A Ga atom (neighbours O at 1.83, 1.88 and 1.90 Å; H at 1.84 Å; nearest metal Ga at 2.75 Å; 1.64 Å from the defect) at an O vacancy holding one H (charge 0; as H on metal; the missing O was bonded to 3 Ga; nearest metals Ga at 1.6 Å, Ga at 1.9 Å, Ga at 2.1 Å, Ga at 3.6 Å and Ga at 3.6 Å) in gallium zinc oxide (amorphous, 2 Ga per 1 Zn) was studied in r2SCAN (remark: a learned potential made the glass; this form is never the stable one in HSE06), where its s-projected atomic spin population (PAW sphere) equals 0.051 electrons, its spin-up minus spin-down p occupancy of the atom's PAW sphere equals 0.051 electrons and its local d spin magnetization in the PAW sphere equals 0.012 electrons.
The reaction O-Hf(C5H5)(NMe2)2* + NH3 → O-Hf(NH2)(NMe2)2* + CpH (co-reactant's ligand exchange; following O-H* + HfCp(NMe2)3 → O-Hf(C5H5)(NMe2)2* + HNMe2; the grafted Hf is bonded to one O of the surface) on α-cristobalite SiO2(101) with single silanols (one OH per surface Si) at 4.9 per nm² (1.63 nm² cell) was studied in transition-state theory on HSE06-D3(BJ)//r2SCAN+rVV10 (remark: r2SCAN+rVV10 missed its lab check on barriers; a barrierless path may exist; a higher saddle may lie on the way; the products lie above the transition state), where its common logarithm of the barrier-crossing frequency per free site, in s⁻¹, from the gas at 1 Torr and 100 °C equals -7.7, its common logarithm of the barrier-crossing frequency per free site, in s⁻¹, from the gas at 1 Torr and 200 °C equals -5.5, its common logarithm of the barrier-crossing frequency per free site, in s⁻¹, from the gas at 1 Torr and 300 °C equals -4.0, its common logarithm of the barrier-crossing frequency per free site, in s⁻¹, from the gas at 1 Torr and 400 °C equals -3.0, its log10 k (s⁻¹) for barrier crossing from the adsorbed state, 100 °C equals -6.1 and its log10 k (s⁻¹) for barrier crossing from the adsorbed state, 200 °C equals -2.1.
Within PBE0-D3(BJ), the gas-phase reaction Al(dmap)Cl2 → Al(CH3N(CH2)CH3)Cl2 + CH3CHO (dmap: 1-dimethylamino-2-propoxide) (remark: the same calculation in ωB97M-V missed its lab check on main-group barriers; the saddle lies below the separated products) is found to have an enthalpy of activation at 298 K for a single step of 257.7 kJ mol⁻¹ and an activation entropy at 298 K and 1 bar (one step) of 19 J/(mol K).
Within transition-state theory on ωB97M(2)//PBE0-D3(BJ), the gas-phase reaction Mo(EtCp)2H2 + NH3 → Mo(EtCp)H2(NH2) + EtCpH (remark: not checked against measurements; the saddle lies below the separated products; the barrier from the reactants' complex may be much higher) is found to have a log10 of the rate per molecule in s⁻¹ at a co-reactant partial pressure of 100 Pa and 200 °C of -21.5, a log10 of the rate per molecule in s⁻¹ at a co-reactant partial pressure of 100 Pa and 300 °C of -17.4 and a log10 of the rate per molecule in s⁻¹ at a co-reactant partial pressure of 100 Pa and 400 °C of -14.5.
Within transition-state theory on r2SCAN+rVV10, one NH3 molecule in C96H54 model of a-C:H at 36 at% H (remark: not checked against measurements; the glass is a bond-switching model; for the intact gas, which may also react with the glass; uncertain by an order of magnitude or more; a real film may be far more permeable) is found to have a log10 P (P in mol m⁻¹ s⁻¹ Pa⁻¹, dilute gas, 200 °C, median of 5 cells) of -32.8 and a log10 P (P in mol m⁻¹ s⁻¹ Pa⁻¹, dilute gas, 400 °C, median of 5 cells) of -27.6.
Within DD-RSH-CAM, a chlorine dopant on a carbon site in zinc-blende SiC is found to have a shortest Cl–Si bond length, q = +3 of 2.27 angstrom, an off-center displacement of Cl (charge state +3) of 0.00 angstrom, a shortest Cl–Si bond length, q = +2 of 2.29 angstrom, an off-center displacement of Cl (charge state +2) of 0.00 angstrom, a shortest Cl–Si bond length, q = +1 of 2.31 angstrom and an off-center displacement of Cl (charge state +1) of 0.01 angstrom.
Within HSE06, a pair of hydrogen atoms in a single oxygen vacancy in a-InGaZnO4 at a low density of 5.53 g/cm³ (remark: a learned potential made the glass; not checked against measurements; the RPA puts such levels lower in energy) is found to have a spread (1σ) of the +2/0 defect transition level over sites of 0.17 eV and a std. dev. of ε(+2/0) across sites, each charge state taken after any hop to lower energy of 0.18 eV.
Within optB88-vdW//rev-vdW-DF2, the (011) surface of Rh2Si [Pnma] (outer planes as cut: Si2/Si2/Rh2/Rh2 at depths of 0.0/1.0/1.1/2.1 Å, axes: 5.5 × 3.9 × 7.4 Å) (remark: not checked against measurements) is found to have a vacuum work function of 4.92 eV.